First-principles data

Within HSE06 hybrid DFT, KAu₂AsS₄ [I222] is found to have a calculated band gap Eg of 1.68 eV.
Within r2SCAN+rVV10, Dy₄Te₃S₄ [C2/m] is found to have a ⟨V_Bader⟩(Dy) of 16.2 Å3, a ⟨V_Bader⟩(Te) of 41.0 Å3 and a ⟨V_Bader⟩(S) of 27.9 Å3.
Within r2SCAN meta-GGA, MgZr₅P₆ [C2/m] is found to have a free-carrier plasma energy without interband screening of 4.42 eV, a smallest principal value of unscreened ħω_p of 3.72 eV, a position of the lowest plasmon resonance of 18.45 eV, an αs (opaque sample) of 49 %, a luminous transmittance of a 10 nm thick film of 40 % and a bandwidth of hyperbolic dispersion of 0.00 eV.
Within r2SCAN+rVV10, La₄Bi₂AsN₂ [C2/m] is found to have an occupation n_6p per Bi atom of 3.5, an occupied Bi 6p band centre relative to EF of -1.67 eV, an occupation n_4s per As atom of 1.5, an occupied As 4s band centre relative to EF of -9.33 eV, an occupation n_4p per As atom of 3.8 and an occupied As 4p band centre relative to EF of -1.34 eV.
Within r2SCAN+U, Mg₂CrV₃O₈ [R3̄] is found to have a Cr NQCC (absolute value) of 0.437 MHz, a highest nuclear quadrupole resonance frequency of chromium of 0.218 MHz, an electric field gradient Vzz at V of -7.68 ×10²¹ V/m², a ηQ(V) of 0.32, a V NQCC (absolute value) of 9.65 MHz and a highest nuclear quadrupole resonance frequency of vanadium of 2.05 MHz.
Within r2SCAN shifted to the HSE06 gap with spin–orbit coupling, hexagonal BiPO4 [P3121] is found to have an ordinary refractive index at 589 nm of 1.88 and a refractive index along the c axis at 589 nm of 1.94.
Ba8Rh2Au [C2/m] was studied in r2SCAN+rVV10, where its N(EF) including spin-orbit coupling equals 0.61 per eV per atom.
Within r2SCAN meta-GGA, Sr₂Ni₂Au [Immm] is found to have a mean Bader effective charge QB of Sr of 1.27 e, a mean Bader effective charge QB of Ni of -0.66 e and a mean Bader effective charge QB of Au of -1.22 e.
GeSeF [C2/m] was studied in r2SCAN+rVV10, where its E_above_hull equals 88 meV atom⁻¹, its cohesive energy equals 3.73 eV per atom and its ρ_calc equals 4.14 g/cm3.
NbPt [Pmma] was studied in r2SCAN meta-GGA, where its V/N equals 16.3 Å³ per atom.
Within r2SCAN meta-GGA, SrCaBiAmO6 [P-1] is found to have a magnitude of the spin contribution to the americium magnetic moment in the presence of SOC of 3.90 μB.
Within r2SCAN+rVV10 shifted to the HSE06 gap, C₁₀H₁₇NO₃S [P1̄] is found to have a long-wavelength index of refraction of 1.69, a high-frequency dielectric constant of 2.85, a n(589 nm) of 1.72, a birefringence in the long-wavelength limit of 0.193, an optical birefringence at 589 nm of 0.221 and an Abbe no. of 33.
Ca2CrO4 [Pna21] was studied in r2SCAN+U, where its formation energy per atom equals -2.82 eV per atom.
Within r2SCAN meta-GGA, SrTaGe3 [P63/mmc] is found to have a N(EF) of 0.24 per eV per atom.
Within r2SCAN meta-GGA, Sr2Ir4SbAs3 [P-4m2] is found to have a reflectivity at 450 nm of 41 %, a reflectivity at 550 nm of 45 %, a reflectivity at 633 nm of 54 % and a reflectivity at 650 nm of 55 %.
Within r2SCAN meta-GGA, Cu₂GaAlSe₄ [I4̄2m] is found to have an occupation n_3d per Cu atom of 9.8, a normalized first moment of the occupied Cu 3d projected density of states about the VBM of -1.87 eV, an occupation n_4s per Ga atom of 1.1, a normalized first moment of the occupied Ga 4s projected density of states about the VBM of -7.94 eV, an occupation n_4p per Ga atom of 1.7 and an occupation n_3p per Al atom of 1.6.